DFT results

MoAu₆Zn in P4/mmm / HSE06 hybrid DFT / formation energy per atom: 0.1 eV/atom
Sc2TiB6 in P6/mmm / r2SCAN meta-GGA / formation energy per atom: -1.0 eV/atom
Li₂SOH₂ in Pmn2₁ / DFT-LDA (remark: doubtful: it includes the strain energy of another functional's geometry) / formation energy per atom: -1.3 eV/atom
MgVRh₂ in P4/mmm / DFT (PBEsol) / formation energy per atom: -0.4 eV/atom
ZrPt₃S₈ in P3̄m1 / DFT-LDA / formation energy per atom: -0.8 eV/atom
Ca₂LaRuO₆ in P1̄ / HSE06 hybrid DFT (remark: not the ground state) / formation energy per atom: -2.4 eV/atom
tricopper germanide (Cu₃Ge) in Pm3̄m / RPA@r2SCAN / formation energy per atom: 0.0 eV/atom
TiVMoTe₆ in Cm / rVV10 / formation energy per atom: -0.3 eV/atom
Mg₄Sc₄ZnNi in Cmmm / r2SCAN meta-GGA / formation energy per atom: -0.2 eV/atom
strontium selenate (SrSeO₄) in I4₁/amd / r2SCAN meta-GGA / formation energy per atom: -1.8 eV/atom; vs lab value: SrSeO4 (P21/c): formation enthalpy -1143 kJ/mol (298 K)
CsKTe in F4̄3m / DFT (PBEsol) / formation energy per atom: -1.0 eV/atom
OsOCl₂ in Immm / SevenNet-0 (machine-learned potential) (remark: doubtful: it includes the strain energy of another functional's geometry) / formation energy per atom: -0.7 eV/atom